| compound | system | method | remark | energy difference between heaped or upright and flat-lying structures (former minus latter) [eV] |
|---|---|---|---|---|
| a 5-atom Ta cluster on bare β-Si3N4(0001) | unreacted with the surface | r²SCAN+rVV10 | this method missed its lab check; an atom lies within the surface; rests on an intact structure that is metastable against reacting with the surface; the surface is metastable, as it has a lower form; the flat form isn't level | 1.51 |
| Re cluster of 3 atoms on the Si(111) surface, each top Si site bearing a single CH3 | before reaction with the surface | rev-vdW-DF2 | the same calculation in r2SCAN+rVV10 missed its lab check; rests on an intact structure that is metastable against reacting with the surface; the flat form may be barely stable, or a saddle | -0.50 |
| adsorbed Nb3 cluster on an α-cristobalite SiO2(101) slab with areal densities of 2.4 nm⁻² for OSi(CH3)3 and 2.4 nm⁻² for OH | before reaction with the surface | rev-vdW-DF2 | the same calculation in r2SCAN+rVV10 missed its lab check; may include a change of the surface itself; an atom lies within the surface; the two forms lie at unlike depths, so it's no preference of shape; rests on an intact structure that is metastable against reacting with the surface; the heaped form may be barely stable, or a saddle | 0.18 |
| 6-atom Nb cluster on TiN(111) capped by 1 ML NH occupying the N sites of the following layer | before reaction with the surface | r²SCAN+rVV10 | this method missed its lab check; a larger cell may hold a lower, longer shape; rests on an intact structure that is metastable against reacting with the surface; an idealized termination; the flat form isn't level | -3.47 |
| cluster of 2 manganese atoms on hydroxylated monoclinic HfO2(-111) with terminal and bridging OH densities of 2.3 and 2.3 per nm² | before reaction with the surface | HSE06+D3(BJ)//r²SCAN+rVV10 | the same calculation in r2SCAN+rVV10 missed its lab check; may include a change of the surface itself; its magnetic state differs between methods | 1.69 |
| Pt_3 adsorbed on pristine rutile TiO2(110) | before reaction with the surface | rev-vdW-DF2 | the same calculation in r2SCAN+rVV10 missed its lab check; depends on the slab's thickness | -0.13 |